Crystal & Symmetry & Case & Theory & Result \\
\hline
CrPaGe2O8 & I-4m2 & - & r2SCAN+U & Weiss temperature θ$_W$ 0.68 K \\
monoclinic strontium lanthanum manganese nitride SrLaMnN$_4$ & P2$_1$/m & - & r2SCAN meta-GGA & calculated energy gap 1.40 eV \\
rhombohedral actinium beryllium hydride AcBeH$_5$ & R-3c & - & r2SCAN meta-GGA & electron density-of-states effective mass 3.9 m_0; effective density of states in the conduction band at room temperature 2e+20 cm^-3; energy distance from the lowest conduction band to the next 0.00 eV; effective mass of a hole (m*$_h$) 0.68 m_0; DOS effective mass m*$_{DOS}$ (holes) 1.5 m_0; N$_V$ (300 K) 4.7e+19 cm^-3 \\
monoclinic Sb$_2$AsS$_2$ & C2/m & Mössbauer hyperfine parameters of 121Sb & r2SCAN+rVV10 & average isomer shift relative to InSb -4.96 mm/s \\